{"formula": "HfIrSn", "sg": "F-43m", "xc": "r²SCAN, with independent particles", "imaginary refractive index k of the film at 193 nm": 2.59, "film n at 193 nm": 1.97, "thickness for OD 3 at 193 nm [nm]": 41}